DFT results

- Mo (Im3̄m, No. 229), Mn_Mo-C_i pair, periodic simulation cell of 108 sites: r²SCAN (remark: not checked against measurements; the functionals find different magnetic states; this functional magnetizes the host in some of these cells, perhaps spuriously; the interaction reaches far, so further shells and periodic images may matter) binding energy (most stable structure identified, positive for attraction and negative for repulsion) 0.744 eV
- near-interfacial In_Si defect with H incorporated in Si₃N₄-on-Si(001), at a depth of 3.9 Å in the Si from interface 1: r²SCAN (remark: one site in one model; this method missed its lab check) silicon-hydrogen bond length, charge state 0 1.493 Å, harmonic Si-H bond-stretching frequency, q = 0 2131 1/cm, anharmonic Si-H stretch wavenumber, charge state 0 2043 1/cm, harmonic Si-D stretch wavenumber at charge state 0 1533 1/cm, anharmonic stretch wavenumber of the Si-D bond, charge 0 1488 1/cm
- a single N adatom on bare TaC(100): rev-vdW-DF2 (remark: not checked against measurements) E_ads (vs. isolated atom, negative = bound) -5.414 eV
- N_O-H complex near the a-Al₂O₃/a-InGa₃Zn₂O₈ interface, in the amorphous InGa₃Zn₂O₈, 2.5 Å away from interface 1: HSE06 (remark: one site in one model; includes a wider rearrangement of the stack; an unsure charge correction; the passivant doesn't stay bonded at the defect; not checked against measurements) energy to release H to an interstitial site 5.5 Å into amorphous InGa₃Zn₂O₈, Fermi level at the VBM of amorphous InGa₃Zn₂O₈ -0.01 eV, binding energy (positive if bound) relative to interstitial H 5.5 Å into the amorphous InGa₃Zn₂O₈, Fermi level at mid-gap of amorphous InGa₃Zn₂O₈ -0.01 eV
- bare In0.5Ga0.5As(110), surface As atom (bonded to Ga, and to O and Ru of the adsorbate; 1.5 Å above the adsorbate-free surface's top heavy atom) beside intact adsorbed RuO4, coverage 0.69 per nm²: r²SCAN ΔSCF on r²SCAN+rVV10 geometries (remark: its lab check passed, but had no case like this; the alloy is an ordered stand-in; a bond of the surface opens) As 3d5/2 XPS shift due to initial-state effects, measured from the substrate's own peak 1.06 eV
- Hf₀.₅Zr₀.₅O₂:(Y,Ta) in the polar Pca2₁ phase, on 6.25% and 6.25% of cation sites respectively, uniform cation-plane-crossing switching path through Pbcm (oxygen crosses), (001) film, ε_biax = 0%, one quasirandom Hf₁₄Zr₁₄Y₂Ta₂O₆₄ cell: HSE06 on r²SCAN+rVV10 geometries calculated bandgap energy (at the transition state) 5.3 eV
- α-cristobalite SiO2(101) with 4.9 single silanols per nm², reaction O-H* + O-Zr(NMe2)3* → (O)2Zr(NMe2)2* + HNMe2 (later ligand exchange; following O-H* + Zr(NMe2)4 → O-Zr(NMe2)3* + HNMe2; the grafted Zr is bonded to one O and one OH of the surface), 1.63 nm² cell: r²SCAN+rVV10 (remark: the starting surface has a lower form) zero-point energy correction to the activation energy -0.06 eV, ZPE correction to the reaction energy, to the separated products 0.02 eV
- amorphous ternary oxide containing gallium and zinc in a mole ratio of 2 to 1, Zn atom (with a share of the trapped electrons; neighbours O at 1.91, 2.00 and 2.35 Å; nearest metal Zn at 2.31 Å; 2.58 Å from the defect) at interstitial H (charge -1; as a hydroxyl; nearest metals Ga at 2.5 Å, Zn at 2.5 Å, Zn at 2.5 Å, Zn at 2.6 Å and Ga at 2.7 Å): r²SCAN (remark: not checked against measurements; a learned potential made the glass; metals trap two of the electrons; includes a lasting rearrangement of the glass; without the cell's charged background, about 0.2 eV higher per unit of positive charge; with the core hole its sign may differ) Zn 1s XPS binding energy shift (initial-state approximation) referenced to the mean of all Zn sites in the defect-free film 0.13 eV, defect-induced initial-state shift in the Zn 1s binding energy of the same atom 0.18 eV
- the gas-phase dissociative ionization e⁻ + Cr(CO)5(PH3) → Cr(CO)4(PH3)⁺ + CO + 2 e⁻: ωB97M-V//ωB97X-D3(BJ) (remark: not checked against measurements; far from the other functionals; the double hybrid and the other functionals disagree; a ground state's spin is unsure) Eth (thermochemical, 0 K) 8.39 eV
- the aqueous cleavage of the Si-Cl bond of Si(SiH3)3-Cl (a cluster model of silicon after a halogen's etch) by HF, no further explicit waters, etchant at 1 mol/L, direct path with no adduct: r²SCAN-D4/SMD//B3LYP-D4 (remark: this method missed its lab check; the change with temperature is unreliable) lg(k/s⁻¹) per bond from Eyring theory at 80 °C and c(etchant) = 1 mol/L -9.7
- lone Sb adatom at a square-microfaceted A step on Zn(0001): r²SCAN+rVV10 nearest-neighbour distance to Zn at the foot of the step 2.66 Å, qB at the foot of the step -0.26 e, magnitude of the Hirshfeld-partitioned spin moment at the step foot 0.00 μ_B
- strontium- and tin-codoped wurtzite GaN, with 4.17% and 4.17% of cation sites occupied, respectively, zero stress, one Ga₄₄Sr₂Sn₂N₄₈ special quasirandom structure (SQS): HSE06 on r²SCAN+rVV10 geometries (remark: this method missed its lab check) calculated bandgap energy (counting any defect levels) 2.7 eV